Simulation summary

At the DFT-PBEsol level, Fe7InC2 in Fm-3m, no. 225 shows a second-order elastic constant C44 of 43.90 GPa, a max. Γ phonon freq. (computed cell) of 717.8 cm^-1, a highest spin moment of any atom of 3.131 μB, a Poisson's ratio νH in the Hill approximation of 0.373, a longitudinal sound speed in the polycrystalline material of 6.374 km s⁻¹ and a S-wave velocity of the polycrystalline material of 2.869 km s⁻¹.